Task: estimate the r²SCAN result for orthorhombic Pd5CuIn2 (space group Pbam).
Answer: indium 5p occupation number per atom 1.9 and centre of gravity of the occupied In 5p states with respect to the Fermi energy -3.73 eV

Q: What does r²SCAN give for Y5Co2Te (space group I4/mcm)?
A: The yttrium 4d occupation number per atom is 2.2, the centre of gravity of the occupied Y 4d states with respect to the Fermi energy is -1.60 eV, the cobalt 3d occupation number per atom is 7.8, the centre of gravity of the occupied Co 3d states with respect to the Fermi energy is -1.76 eV, the tellurium 5s occupation number per atom is 1.6 and the centre of gravity of the occupied Te 5s states with respect to the Fermi energy is -12.56 eV.

Task: estimate the r²SCAN result for orthorhombic BaAuZn2Ga (space group Imm2).
Answer: gallium 4s occupation number per atom 1.6, centre of gravity of the occupied Ga 4s states with respect to the Fermi energy -6.18 eV, gallium 4p occupation number per atom 3.1 and centre of gravity of the occupied Ga 4p states with respect to the Fermi energy -2.36 eV

Q: What does r²SCAN give for CaMn2Si2C (space group P4/mmm)?
A: The manganese 3d occupation number per atom is 5.7, the centre of gravity of the occupied Mn 3d states with respect to the Fermi energy is -2.99 eV, the silicon 3p occupation number per atom is 3.3, the centre of gravity of the occupied Si 3p states with respect to the Fermi energy is -3.46 eV, the carbon 2p occupation number per atom is 3.4 and the centre of gravity of the occupied C 2p states with respect to the Fermi energy is -4.28 eV.